Simulation summary

* orthorhombic Cu3Pt2Co in Pmmm, orthorhombic: DFT-r2SCAN ΔHf -0.1 eV atom⁻¹
* tetragonal NiCo5Cr2 in I4/mmm, tetragonal: PET-OMat-S (machine-learned potential) atomic volume 11 Å³/atom
* CsVCl6 in F-43m: HISS wavenumber of the lowest-lying optical phonon at the Brillouin zone centre (negative if imaginary) 34.87 cm⁻¹
* AlB2-type manganese diboride, sheared by +1.12% between the [1-100] and [0001] axes: AM05 magnetization M 0.0 μ_B/atom; vs experiment: unstrained MnB2 (AlB2 type, P6/mmm): saturation moment per atom = 0.0833 μB (bulk magnetic measurements)
* C11H12FIN4O3 in P1, at 2 GPa: optB86b-vdW reciprocal of the direction-averaged inverse hole effective mass 1.947 m_e
* Co9AuSn2 in P-3m1: DFT-r2SCAN N(E) within ~0.4 eV of EF 0.792 states/eV per atom, degree of spin polarisation around EF -60.09 %, maximum atom-resolved spin moment 2.107 Bohr magnetons
* tetragonal InLuH4F2 in I4/mmm, tetragonal: DFT-r2SCAN electron band mass 0.34 m_e
* rhombohedral platinum monoboride in R-3m, rhombohedral: r2SCAN+rVV10 ΔHf -0.2 eV atom⁻¹
* Y3Te2S2 in C2/m: OFR2 N(E) within ~0.2 eV of EF 0.378 states/eV per atom
* orthorhombic C4H6O2 in Fdd2, orthorhombic: rVV10 (remark: doubtful) reciprocal of the direction-averaged inverse hole effective mass 4.269 m_e
* monoclinic In2C3N6 in C2/m, monoclinic: HSE12s calculated E_gap 2.3 eV
* orthorhombic La2LiO3H in Immm, orthorhombic: DFT-PBEsol calculated Eg^dir 2.648 eV
* rhombohedral W2ZnLa2Pb2O12 in R-3, rhombohedral: OFR2 (remark: doubtful) electron band mass 2.15 m_e
* triclinic C11H24Cl6Ga2Te2 in P-1, triclinic, 1 GPa: r2SCAN+D3(BJ) (remark: doubtful) electron band mass 2.52 m_e
* ZrTi3SSe7 in Cm, on the lattice of ZrSn3SSe7: r2SCAN+rVV10 mean nearest-neighbour distance 2.560 Å, mean bond length between the Ti site and its 6 nearest neighbours 2.607 Å
* cubic BiNa2Cs in Fm-3m, cubic: DFT-HSE06 atomic volume 34 Å³/atom
* La2FeScSe6 in Fm-3m: DFT-PBEsol (remark: doubtful) maximum atom-resolved spin moment 0.896 Bohr magnetons
* monoclinic Co2Mg2Si3 in C2/m, monoclinic: DFT-r2SCAN crystallographic density Dx 4.338 g/cm^3, mean nearest-neighbour distance 2.345 Å, lattice parameter a 9.170 Å, b-axis lattice constant 3.670 Å, unit-cell parameter c 6.380 Å, β (conventional cell) 116.6 deg
* trigonal Mn5PbS6 in P3m1, trigonal: DFT-PBEsol magnetization M 1.9 μ_B/atom
* Ga2B2N3P in P3m1: DFT-r2SCAN N(E) within ~0.2 eV of EF 0.129 states/eV per atom
* TiNbSb in P4/nmm: DFT-r2SCAN polycrystalline transverse sound velocity 3.252 km/s, elastic Debye temperature θD 405.8 K
* orthorhombic Al5Co4Ru in Cmmm, orthorhombic, (001) plane strained biaxially by -1.6%: MACE-MPA-0 (machine-learned potential) atomic volume 12 Å³/atom
* 1T-platinum ditelluride, (0001) plane strained biaxially by +2%: DFT-PBEsol N(E) within ~0.2 eV of EF 0.429 states/eV per atom, average Fermi velocity 5.399 10⁵ m/s, energy relative to the unstrained structure 9.522 meV/atom, ⟨σ∥⟩ (tension positive) 3.207 GPa
* CuRuBr6 in C2/m: vdW-DF2 (remark: doubtful: it includes the strain energy of another functional's geometry) ΔHf -0.5 eV atom⁻¹
* hexagonal gallium sesquiselenide in P61, hexagonal: DFT-HSE06 calculated Eg^dir 1.955 eV; vs experiment: Ga2Se3 (α, sphalerite, F-43m): smallest direct gap = 2.1 eV
* TaAg8 in I4/mmm, at 4 GPa: DFT-r2SCAN N(E) within ~0.2 eV of EF 0.374 states/eV per atom
* rhombohedral BiAlMg2O6 in R3, rhombohedral: DFT-r2SCAN calculated Eg^dir 2.146 eV
* Ca2Al3GaB4O14 in R3: DFT-PBEsol calculated E_gap 4.6 eV
* monoclinic TaBiCa2O6 in C2/m, monoclinic: MACE-MPA-0 (machine-learned potential) wavenumber of the lowest-lying optical phonon at the Brillouin zone centre (negative if imaginary) -68.00 cm⁻¹
* KGaSnS4 in I-4: DFT-r2SCAN reciprocal of the direction-averaged inverse hole effective mass 1.260 m_e, Voigt–Reuss–Hill shear modulus 11.11 GPa, E_VRH 28.40 GPa, C11 47.22 GPa, C12 12.56 GPa
* tetragonal CuAgCr2 in P4/mmm, tetragonal: PET-OMat-S (machine-learned potential) K0 174 GPa
* tetragonal ordered CoS0.5Se0.5 in I-42d, tetragonal: vdW-DF2 wavenumber of the lowest-lying optical phonon at the Brillouin zone centre (negative if imaginary) 20.92 cm⁻¹